[DFT-PBE] SnSb2Te4, free-standing 2D crystal: ionization potential (IP) = 4.95 eV
[DFT-PBE] ordered W0.5Mo0.5Te2, free-standing 2D crystal, biaxial in-plane strain ε = +1.6%: ionization potential (IP) = 4.86 eV
[revPBE] PtSe2, free-standing 2D crystal: ionization potential (IP) = 5.70 eV
[MS2] MoSe2, free-standing 2D crystal: ionization potential (IP) = 5.48 eV
[PBE0@PBE] ordered GaSe0.5S0.5, free-standing 2D crystal (remark: doubtful): ionization potential (IP) = 7.02 eV
[DFT-PBEsol] In2SbBr, sheet: ionization potential (IP) = 4.62 eV
[DFT-PBEsol] LiBiCl4, free-standing 2D crystal: ionization potential (IP) = 7.38 eV
[HSE06@PBE] PtTe2, sheet: ionization potential (IP) = 4.94 eV
[PBEsol+SOC] PtPdSe2S2, sheet, +1% uniaxial strain along a shortest lattice vector (remark: doubtful): ionization potential (IP) = 5.69 eV
[DFT-PBEsol] HfSn2S5Se, free-standing 2D crystal, biaxial in-plane strain ε = -1.2%: ionization potential (IP) = 5.98 eV
[HSE06@PBE] PbO, sheet: ionization potential (IP) = 5.54 eV
[hybrid DFT (HSE06)] PbTiBr6, free-standing 2D crystal, uniaxial strain of +0.8% parallel to the shortest primitive vector: ionization potential (IP) = 7.17 eV
[PW91] ordered W0.5Mo0.5S2, free-standing 2D crystal: ionization potential (IP) = 5.94 eV
[rSCAN] TiSnS4, free-standing 2D crystal: ionization potential (IP) = 6.79 eV
[WC] BiSbI6, free-standing 2D crystal: ionization potential (IP) = 6.07 eV
[MS2] GaTe, free-standing 2D crystal, in the GaSe lattice: ionization potential (IP) = 4.52 eV